Simulation summary

Q: What does r2SCAN give for LaFeNb₂O₇Cl [P4/mmm, no. 123]?
A: The net magnetization is 0.34 μ_B/atom.

Task: estimate the MACE-MPA-0 (machine-learned potential) result for Ba₇FeBi₂O₂ [I4/mmm, no. 139] (remark: without LO-TO splitting).
Answer: ω_max(Γ) 160 cm-1

Q: What does r2SCAN+rVV10 give for TaNb₆ [I4/mmm, no. 139] (biaxially strained by +1.6% in the (001) plane)?
A: The density of electronic states g(E) within roughly 0.2 eV on either side of the Fermi level is 1.498 states/eV per atom.

Q: What does SevenNet-l3i5 (machine-learned potential) give for InMnAu₂ [Fm-3m, no. 225]?
A: The E_form is -0.12 eV per atom.

Q: What does rev-vdW-DF2 give for Zr₃S₄Te₂ [P3m1, no. 156]?
A: The density of electronic states g(E) within roughly 0.2 eV on either side of the Fermi level is 0.272 states/eV per atom.

Q: What does WC give for Mg₂TaN₃ [Cmce, no. 64] (remark: doubtful: it includes the strain energy of another functional's geometry)?
A: The E_form is -1.10 eV per atom.

Q: What does LDA give for PdIn [Pm-3m, no. 221] (biaxially strained by +2.4% in the (110) plane)?
A: The density of electronic states g(E) within roughly 0.2 eV on either side of the Fermi level is 0.357 states/eV per atom, the avg. Fermi velocity vF is 9.896 10⁵ m/s, the elastic strain energy is 11.04 meV/atom and the average in-plane stress (σxx + σyy)/2 (tensile > 0) is 4.057 GPa.

Q: What does r2SCAN+D3(BJ) give for ordered Hf₀.₈Zr₀.₂S₂ [C2/m, no. 12]?
A: The d_min(Zr–first shell) is 2.556 Å and the maximum distance from Zr to its first-shell neighbors is 2.565 Å.

Q: What does r2SCAN+D3(BJ) give for ZrPtS₄ [P2/m, no. 10]?
A: The d_min(Pt–first shell) is 2.418 Å and the maximum distance from Pt to its first-shell neighbors is 2.436 Å.

Task: estimate the r2SCAN result for HgCd₂SSe₂ [Imm2, no. 44].
Answer: volume 27.9 A^3/atom

Q: What does HSE06 give for BeZnPb₂As₄ [Ama2, no. 40] (remark: doubtful: it includes the strain energy of another functional's geometry)?
A: The E_form is -0.08 eV per atom.

Task: estimate the PBEsol result for NaCrSe2 [P-3m1] (at 1.5 GPa).
Answer: ΔV/V0 -2.633 %

Q: What does PBEsol give for Co₂Sn₃ [P-4c2, no. 116] (biaxially strained by -2% in the (001) plane)?
A: The density of electronic states g(E) within roughly 0.4 eV on either side of the Fermi level is 0.743 states/eV per atom and the average in-plane stress (σxx + σyy)/2 (tensile > 0) is -4.220 GPa.

Task: estimate the MACE-MPA-0 (machine-learned potential) result for RbGaHf2O6 [P4/mmm] (remark: without LO-TO splitting).
Answer: ω_max(Γ) 705 cm-1

Q: What does HISS give for Co₂NiRuAl₄ [Pmm2, no. 25]?
A: The density of electronic states g(E) within roughly 0.2 eV on either side of the Fermi level is 0.272 states/eV per atom, the electron spin polarization in an energy window around EF is -18.75 % and the largest atomic spin magnetic moment is 1.502 μB.

Q: What does r2SCAN give for CdMg4S3Te2 [Imm2]?
A: The compression modulus is 50 GPa.